Calculated properties

With r2SCAN meta-GGA, we obtain for ordered BaSe$_{1.5}$S$_{0.5}$ in P1 a formation energy of -1.64 eV/atom.
As measured, Ca3N2 (pseudo-hexagonal) has a formation enthalpy of -105 kcal/mol (298 K). With r2SCAN meta-GGA, we obtain for beta-calcium nitride a formation energy of -0.94 eV/atom.